clean GaN(10-10) slab, surface Ga atom (bonded to 3 N, and to Cl of the adsorbate; level with the adsorbate-free surface's top heavy atom) beside reacted SiH2Cl2 (split into ClH2Si (on Ga and N) and Cl (on Ga)), coverage 1.01 × 10¹⁴ cm⁻² by r2SCAN on r2SCAN+rVV10 geometries (remark: other products may be lower) → net Bader charge of the gallium atom in the ground state 1.63 e, atoms-in-molecules (AIM) charge on Ga with the core vacancy present and its charge counted 1.94 e